Calculations on 1L PtSe2 on a NbS2 electrode with r²SCAN+rVV10 with HSE06 band edges (remark: this method failed a lab check: a barrier's change between two contacts, against spectra) yield an electron barrier of 1.57 eV and a hole barrier of 0.167 eV. With r²SCAN+rVV10 with HSE06 band edges, we obtain for Re(0001) on MgF2(110) (rutile structure) an electron barrier of 3.08 eV. With r²SCAN+rVV10 with HSE06 band edges, we obtain for a SrRuO3(101) (Pnma)/MgS(100) (Fm-3m) stack (remark: this method failed a lab check: a barrier's change between two metals on one substrate) an electron barrier of 2.67 eV and a hole barrier of 1.17 eV. Calculations on a Rh(111) coating on SrF2(111) with r²SCAN+rVV10 with HSE06 band edges yield an electron barrier of 3.84 eV. With r²SCAN+rVV10 with HSE06 band edges, we obtain for P63/mmc Mg(0001) on Cmcm CaPtO3(010), fit 2 (remark: this method failed a lab check: a barrier's change between two metals on one substrate) an electron barrier of 0.590 eV and a hole barrier of 2.52 eV. Calculations on a VIr3(110) (Pm-3m)/InSb(110) (F-43m) stack with r²SCAN+rVV10 with HSE06 band edges (remark: this method failed a lab check: a barrier's change between two metals on one substrate) yield an electron barrier of -0.176 eV and a hole barrier of 0.265 eV. Calculations on I4/mmm HfH2(112) on Ia-3 Sc2O3(100) with r²SCAN+rVV10 with HSE06 band edges (remark: this method failed a lab check: a barrier's change between two metals on one substrate) yield an electron barrier of 0.918 eV and a hole barrier of 4.77 eV. Calculations on a Sb(0001) coating on SnO(001) with r²SCAN+rVV10 with HSE06 band edges yield an electron barrier of -0.101 eV.